Simulation summary

At the r2SCAN+rVV10 level, a surface Zn atom (bonded to 2 O and F, and to Cl of the adsorbate; 1.2 Å below the adsorbate-free surface's top heavy atom) beside reacted SiH2Cl2 (split into ClFH2Si (with F from the slab, with no bond to the surface) and Cl (on Zn)) on wurtzite ZnO(10-10) fluorinated to 11.9 F/nm² (adsorbate coverage of 0.75 per nm²) (remark: the surface is metastable, as it has a lower form; other products may be lower) shows a shortest Zn–O bond of 1.90 Å, a maximum bond distance r<sub>max</sub>(Zn–O) of 2.08 Å, a d(Zn–F) of 1.96 Å and a Zn–Cl(ads) bond length of 2.30 Å.
According to B2GP-PLYP-D3(BJ)//ωB97X-D3(BJ), the gas-phase dissociative ionization e⁻ + SbCl2(OiPr) → SbCl2 + OiPr⁺ (rearranged) + 2 e⁻ (remark: not checked against measurements) has a reaction threshold energy from thermochemistry at 0 K of 8.87 eV.
According to LC-ωPBE-D3(BJ)/SMD//B3LYP-D4, the aqueous reaction H7FO6Si5 (SMILES F[Si]12O[SiH2]O[SiH](O[SiH2]O1)O[SiH2]O2) + H3PO4 → H10FO10PSi5 (SMILES O=P(O)(O)O[Si]1(F)O[SiH2]O[SiH](O[SiH2]O)O[SiH2]O1) (undissociated molecules at 1 mol/L in pure water, no explicit solvent) (remark: checked against only a few measurements) has a reaction Gibbs energy Δ<sub>r</sub>G at 25 °C of 13.5 kJ/mol.
At the HSE06-D3(BJ)//r2SCAN+rVV10 level, the etch step *Al + *OH + HF(g) + NH3(g) → *Al-F + H2O(g) + NH3(g) (HF turning OH into H2O, with NH3 as the proton's relay) on (10-10) surface of AlN with one OH bonded to each outermost aluminum atom and one H to each outermost nitrogen atom (A<sub>cell</sub> = 0.93 nm²) (remark: the saddle covers only a later part of the step; the surface is metastable, as it has a lower form) shows a computed transition-state bandgap of the thin slab with surface states of 5.55 eV.
According to PBEsol on HSE06 geometries, ruthenium substituting for aluminum (Ru<sub>Al</sub>) in α-alumina (R-3c) (charge -2, spin 1/2, about C1 symmetry, nucleus: Ru with 6 O at 2.10 to 2.30 Å, part of the defect and with the most spin) (remark: this charge is never the stable one) has a Voronoi spin population of the atom of 0.726 electrons.
According to r2SCAN meta-GGA, interstitial O in amorphous Ga-Zn oxide (Ga:Zn = 2:1) (at a site where it rests at charge 0 as a peroxide ion, with O bonded to Ga at 1.89 Å, Ga at 2.00 Å, Zn at 2.45 Å, and O bonded to Zn at 1.97 Å, Ga at 2.07 Å, Fermi level at the conduction band minimum, against ½O2) (remark: a learned potential made the glass; not checked against measurements, and a related check on crystals missed; one site in one model) has a defect formation energy, q = -2 of -1.61 eV.
At the optB88-vdW//rev-vdW-DF2 level, the reaction Rh(MeCp)(chd)* → Rh(MeCp)* + chd* on Rh(211) precovered with 1.7 (MeCp) per nm² (1.78 nm² cell, chd: 1,3-cyclohexadiene) (remark: the same calculation in rev-vdW-DF2 missed its lab check on clean surfaces' barriers; the layer has a lower arrangement that the search missed; DFT didn't follow the whole path; the clean surface's value is doubtful; it binds differently on the clean surface) shows a transition-state energy relative to that on the clean surface, both referenced to the gas phase of 1.79 eV.
According to r2SCAN meta-GGA, InAlP<sub>2</sub>:Cd (P-4m2, [Cd] = 6.8×10²⁰ cm⁻³, 6.25% of Al sites) (ordered alloy, neutral dopants in a periodic supercell, undoped r2SCAN lattice parameters, without SOC) (remark: not checked against measurements) has a depth of the Fermi level below the VBM of 0.165 eV and a conduction band minimum relative to the Fermi level of 2.073 eV.